Relaxed structures from a DFT study of an O vacancy near the interface of amorphous HfO2 on amorphous SiO2 (model 2)

They can include metastable forms and reference structures, such as a clean host or a free molecule. Learned potentials proposed many of the starting structures, and made any amorphous part.

A reaction's end (H2Hf40O149Si35, charge +2), relaxed in HSE06:
226
Lattice="11 0 0 0 11 0 0 0 24.807" pbc="T T T"
O 3.152 1.674 0.011
Hf 7.733 1.78 0.259
O 2.427 9.902 0.437
O 7.253 8.091 0.478
O 4.954 9.417 0.451
Hf 1.428 0.75 0.658
O 0.766 7.653 0.709
O 8.735 3.338 1.026
Hf 6.685 4.524 1.095
O 5.363 6.179 1.193
Hf 8.696 9.301 1.174
O 4.587 3.841 1.445
Hf 10.548 4.208 1.455
Hf 4.55 1.865 1.601
O 0.309 2.226 1.646
Hf 3.407 5.546 1.617
O 8.241 0.203 1.664
Hf 5.415 8.069 1.827
O 6.565 2.232 1.983
O 3.392 7.764 1.961
Hf 1.576 8.71 2.125
O 1.573 4.507 2.152
O 0.676 10.677 2.226
O 9.888 8.551 2.471
O 2.766 1.267 2.586
O 7.4 5.218 2.73
O 5.128 0.353 2.925
O 6.769 9.261 2.896
O 10.278 5.513 2.977
Hf 7.096 0.392 3.31
Hf 0.682 1.397 3.52
O 1.158 7.298 3.616
O 3.268 5.679 3.66
O 5.424 7.207 3.945
Hf 1.261 5.196 3.992
Hf 10.104 7.336 3.983
O 2.302 9.67 4.153
Hf 3.622 0.221 4.292
O 0.023 3.208 4.383
Hf 7.204 5.56 4.595
O 7.557 1.809 4.687
O 10.206 0.788 4.784
O 8.246 7.333 4.807
O 7.88 10.183 4.923
O 2 1.336 5.05
Hf 6.455 8.656 5.011
O 4.46 1.921 5.09
O 5.525 4.46 5.087
O 10.701 8.908 5.263
O 4.928 10.011 5.307
Hf 4.256 6.044 5.374
O 8.15 4.101 5.455
O 10.956 6.001 5.473
O 2.423 4.546 5.627
Hf 9.464 2.617 5.655
Hf 6.184 2.66 5.94
Hf 1.648 8.957 5.904
Hf 9.467 10.387 6.114
Hf 2.905 2.757 6.213
O 6.277 6.74 6.175
O 3.029 7.484 6.211
O 2.779 10.365 6.902
O 6.052 0.922 7.084
O 8.911 1.11 7.11
O 6.356 9.015 7.086
O 4.519 3.143 7.303
O 10.073 3.81 7.286
Hf 0.074 5.615 7.342
O 8.927 8.951 7.55
O 0.291 10.115 7.475
Hf 4.836 10.275 7.541
O 4.394 5.715 7.635
O 1.77 2.179 7.764
O 7.174 3.303 7.76
Hf 7.476 7.433 7.756
O 0.987 7.538 7.762
O 9.403 6.471 8.066
O 1.834 5.021 8.216
Hf 2.98 6.876 8.31
Hf 1.659 0.148 8.646
Hf 7.311 1.276 8.711
Hf 5.449 4.235 8.699
O 7.052 5.59 8.801
O 3.956 8.623 8.801
Hf 10.484 8.571 8.756
Hf 8.758 4.312 8.925
O 3.556 0.552 9.035
O 5.924 10.773 9.279
Hf 1.4 3.39 9.357
O 7.116 8.123 9.537
O 10.739 4.619 9.6
O 5.839 2.437 9.685
O 8.838 2.44 9.664
O 0.556 1.543 9.824
O 1.697 9.54 10.023
O 10.276 10.024 10.192
O 8.07 0.109 10.303
O 3.202 3.331 10.302
O 5.155 5.265 10.432
O 2.9 6.699 10.381
O 10.698 7.426 10.448
Hf 4.542 1.244 10.662
Hf 9.824 0.966 10.835
O 8.624 5.407 10.793
Hf 3.464 8.671 10.846
Hf 6.785 6.485 10.934
Hf 6.531 9.616 10.854
H 1.415 4.582 11.275
O 5.306 7.945 11.277
O 4.534 10.295 11.301
Hf 10.507 5.478 11.443
H 2.585 2.396 11.588
Hf 3.503 5.003 11.589
O 7.892 8.049 11.842
Hf 0.237 8.977 11.754
O 6.053 1.164 12.009
O 2.762 1.524 11.986
O 9.972 3.403 11.956
O 0.375 0.333 12.26
O 2.137 8.961 12.646
O 8.665 1.333 12.699
O 4.732 3.928 12.757
O 6.479 5.864 12.78
O 0.305 7.025 12.767
O 7.258 10.114 12.896
O 7.434 3.499 13.046
O 9.792 9.344 13.046
Si 7.138 0.748 13.059
Si 1.564 1.058 13.074
Si 8.923 2.949 13.084
O 2.7 5.928 13.183
Si 8.297 8.821 13.184
Si 6.125 4.439 13.409
O 0.328 4.856 13.689
O 1.132 2.39 13.847
Si 1.27 6.212 13.826
O 2.363 0.111 14.077
Si 2.323 9.511 14.2
O 9.657 3.046 14.523
O 6.837 1.087 14.577
Si 0.214 3.489 14.587
O 7.943 8.097 14.55
O 3.687 8.885 14.722
O 6.066 4.446 15.019
O 1.075 9.208 15.185
O 1.308 6.718 15.359
O 8.312 5.72 15.661
O 5.898 9.884 15.686
Si 6.042 0.471 15.841
Si 8.48 7.328 15.873
O 4.561 1.113 15.962
O 0.721 3.871 16.045
O 10.007 7.747 16.038
Si 4.631 8.934 16.025
Si 0.584 7.972 16.131
Si 7.125 4.732 16.203
O 5.149 7.454 16.326
O 7.684 3.35 16.806
O 2.619 2.463 17.024
O 6.885 0.87 17.152
O 7.604 7.748 17.166
Si 4.058 1.841 17.333
O 3.815 9.492 17.288
Si 1.355 3.357 17.442
O 6.372 5.457 17.43
Si 6.173 7.04 17.513
O 0.916 8.198 17.691
Si 6.817 2.377 17.762
O 5.254 2.848 17.756
O 0.148 2.591 18.212
O 1.905 4.51 18.445
O 3.91 0.79 18.543
Si 3.596 10.229 18.714
O 5.573 7.452 18.913
Si 0.823 9.041 19.098
O 7.41 2.335 19.231
O 2.081 10.025 19.152
O 10.54 10.028 19.201
O 9.595 4.337 19.539
Si 10.576 3.035 19.669
O 4.556 9.647 19.859
Si 2.051 4.405 20.072
O 8.172 10.915 20.139
Si 5.217 8.245 20.256
Si 8.144 1.501 20.385
O 9.721 1.893 20.392
O 0.813 8.102 20.408
Si 9.491 10.018 20.435
O 3.499 3.855 20.519
O 7.854 6.234 20.507
O 9.057 8.486 20.523
O 0.879 3.392 20.568
Si 9.065 5.199 20.808
O 1.843 5.827 20.752
O 6.551 8.522 21.094
O 4.267 7.318 21.159
O 10.294 6.076 21.312
Si 7.906 7.678 21.255
Si 0.718 6.802 21.359
O 5.941 4.124 21.596
O 7.366 1.911 21.738
Si 4.363 3.956 21.877
O 10.114 10.444 21.863
O 8.545 4.217 21.985
Si 7.192 3.416 22.33
O 4.21 2.485 22.605
O 3.921 5.281 22.719
Si 4.309 6.879 22.714
O 8.224 7.542 22.84
O 0.968 7.077 22.924
O 3.895 10.752 23.199
O 5.784 6.949 23.347
Si 10.043 10.864 23.41
O 3.497 8.081 23.486
Si 4.25 1.269 23.643
O 0.428 0.568 23.837
O 8.849 0.896 23.758
O 6.907 3.284 23.927
Si 7.24 7.031 24.009
Si 3.697 9.49 24.263
Si 1.001 6.472 24.433
O 9.753 9.61 24.413
O 5.55 1.225 24.654
O 10.916 5.28 24.697
O 7.695 5.663 24.66
O 2.456 5.85 24.765

A reaction's end (H2Hf40O149Si35, charge +2), relaxed in HSE06:
226
Lattice="11 0 0 0 11 0 0 0 24.807" pbc="T T T"
Hf 7.748 1.782 0.245
O 2.448 9.899 0.423
O 7.258 8.095 0.466
O 4.978 9.426 0.452
Hf 1.458 0.749 0.658
O 0.783 7.648 0.693
O 8.762 3.333 1.008
Hf 6.716 4.517 1.109
O 5.402 6.176 1.205
Hf 8.697 9.309 1.159
O 4.614 3.837 1.421
Hf 10.575 4.199 1.416
Hf 4.579 1.861 1.582
Hf 3.439 5.544 1.587
O 8.265 0.214 1.662
O 0.329 2.217 1.652
Hf 5.442 8.071 1.825
O 3.416 7.763 1.932
O 6.589 2.238 1.974
O 1.605 4.494 2.122
Hf 1.605 8.703 2.102
O 0.704 10.668 2.225
O 9.902 8.552 2.438
O 2.801 1.251 2.556
O 7.425 5.163 2.769
O 5.17 0.334 2.892
O 10.306 5.495 2.935
O 6.816 9.253 2.882
Hf 7.13 0.39 3.314
Hf 0.693 1.377 3.521
O 3.299 5.692 3.62
O 1.174 7.286 3.589
O 5.434 7.215 3.938
Hf 10.121 7.331 3.936
Hf 1.295 5.189 3.951
O 2.343 9.637 4.132
Hf 3.665 0.188 4.253
O 0.065 3.18 4.425
Hf 7.26 5.513 4.634
O 7.599 1.817 4.692
O 10.234 0.763 4.809
O 8.274 7.308 4.787
O 7.905 10.175 4.924
O 2.047 1.287 5.006
O 4.513 1.895 5.048
Hf 6.496 8.628 4.997
O 5.564 4.437 5.084
O 10.717 8.89 5.24
O 4.967 9.995 5.287
Hf 4.28 6.024 5.35
O 10.946 5.968 5.408
O 8.212 4.087 5.561
O 2.492 4.527 5.552
Hf 9.511 2.571 5.709
Hf 1.664 8.946 5.879
Hf 6.212 2.638 5.959
Hf 2.948 2.735 6.133
Hf 9.481 10.357 6.141
O 6.304 6.704 6.167
O 3.016 7.448 6.187
O 2.801 10.34 6.892
O 6.054 0.911 7.091
O 8.925 1.091 7.122
O 6.383 8.975 7.063
O 4.522 3.116 7.271
Hf 0.034 5.646 7.272
O 10.168 3.762 7.415
O 0.296 10.123 7.453
Hf 4.865 10.24 7.521
O 1.781 2.117 7.647
O 4.376 5.684 7.631
O 8.981 8.871 7.569
O 0.953 7.524 7.741
O 7.146 3.282 7.826
Hf 7.474 7.394 7.779
O 1.76 5.013 8.085
O 9.35 6.331 8.093
Hf 2.946 6.832 8.281
Hf 1.689 0.143 8.609
Hf 5.381 4.189 8.732
Hf 7.229 1.281 8.787
O 7.005 5.559 8.808
O 3.919 8.587 8.776
Hf 10.543 8.62 8.812
Hf 8.739 4.314 8.933
O 3.558 0.541 9.087
Hf 1.367 3.339 9.186
O 5.985 10.642 9.197
O 7.098 8.1 9.55
O 0.51 1.518 9.729
O 5.718 2.391 9.725
O 8.809 2.451 9.699
O 10.872 4.612 9.854
O 1.603 9.476 9.947
O 3.126 3.617 10.083
O 10.206 10.044 10.228
O 8.007 0.146 10.385
O 2.845 6.665 10.354
O 5.176 5.266 10.466
O 10.623 7.458 10.493
Hf 9.81 0.977 10.842
Hf 4.366 1.264 10.828
O 8.547 5.423 10.786
Hf 3.413 8.655 10.8
Hf 6.501 9.619 10.845
Hf 6.732 6.51 10.946
O 5.243 7.937 11.269
O 4.504 10.285 11.268
Hf 10.332 5.544 11.516
Hf 3.55 4.994 11.582
Hf 0.177 9.025 11.807
O 2.69 1.608 11.879
H 1.931 3.452 11.935
O 7.854 8.068 11.865
O 9.901 3.477 12.027
O 5.959 1.201 12.081
O 0.369 0.339 12.223
H 1.608 4.062 12.254
O 2.107 8.965 12.621
O 8.623 1.356 12.713
O 4.726 3.955 12.793
O 6.47 5.889 12.808
O 0.191 7.064 12.836
O 7.189 10.134 12.908
Si 1.611 1.105 12.974
Si 7.091 0.77 13.074
Si 8.884 2.954 13.148
O 7.4 3.514 13.114
O 2.59 5.957 13.083
O 9.726 9.403 13.077
Si 8.237 8.857 13.205
Si 6.113 4.474 13.457
O 0.309 4.855 13.707
Si 1.211 6.242 13.834
O 1.073 2.346 13.866
O 2.376 0.137 14.011
Si 2.32 9.55 14.169
O 6.849 1.097 14.607
O 9.632 3.047 14.577
Si 0.197 3.466 14.604
O 7.905 8.113 14.564
O 3.669 8.907 14.721
O 6.033 4.498 15.062
O 1.064 9.238 15.15
O 1.309 6.746 15.36
O 8.301 5.742 15.678
O 5.885 9.9 15.7
Si 6.04 0.485 15.861
Si 8.47 7.353 15.88
O 4.56 1.133 15.974
O 0.725 3.881 16.047
O 10 7.774 16.016
Si 4.614 8.952 16.027
Si 0.577 8.013 16.112
Si 7.113 4.761 16.234
O 5.143 7.473 16.33
O 7.669 3.372 16.821
O 2.615 2.468 17.038
O 6.875 0.885 17.177
O 7.604 7.778 17.176
Si 4.056 1.855 17.346
O 3.806 9.503 17.3
Si 1.353 3.366 17.445
O 6.376 5.49 17.465
Si 6.17 7.074 17.522
O 0.909 8.241 17.67
Si 6.808 2.394 17.78
O 5.247 2.867 17.775
O 0.144 2.603 18.216
O 1.903 4.523 18.442
O 3.918 0.801 18.556
Si 3.591 10.244 18.725
O 5.572 7.497 18.916
Si 0.816 9.067 19.085
O 7.408 2.355 19.246
O 10.529 10.046 19.194
O 2.07 10.055 19.152
O 9.594 4.351 19.539
Si 10.577 3.05 19.672
O 4.533 9.661 19.886
Si 2.055 4.417 20.067
O 8.17 10.932 20.151
Si 5.214 8.265 20.271
Si 8.147 1.518 20.395
O 9.724 1.909 20.399
O 0.813 8.113 20.385
Si 9.492 10.034 20.436
O 3.501 3.858 20.508
O 7.856 6.252 20.503
O 9.055 8.504 20.528
O 0.88 3.409 20.569
O 1.853 5.842 20.742
Si 9.068 5.218 20.805
O 6.549 8.539 21.112
O 4.281 7.311 21.163
O 10.302 6.093 21.304
Si 0.726 6.818 21.343
Si 7.905 7.692 21.258
O 5.949 4.132 21.588
O 7.375 1.926 21.752
Si 4.371 3.951 21.862
O 10.135 10.457 21.856
O 8.549 4.24 21.987
Si 7.198 3.434 22.333
O 4.228 2.475 22.582
O 3.923 5.27 22.71
Si 4.327 6.864 22.714
O 8.233 7.538 22.84
O 0.986 7.096 22.906
O 3.922 10.744 23.187
O 5.804 6.905 23.349
Si 10.065 10.87 23.405
O 3.531 8.075 23.489
Si 4.273 1.264 23.625
O 0.45 0.568 23.84
O 8.873 0.905 23.75
O 6.917 3.304 23.931
Si 7.259 7.018 24.012
Si 3.726 9.488 24.258
Si 1.024 6.476 24.408
O 9.761 9.614 24.401
O 5.576 1.224 24.634
O 10.948 5.274 24.66
O 7.739 5.67 24.689
O 2.48 5.858 24.743
O 3.177 1.67 24.799
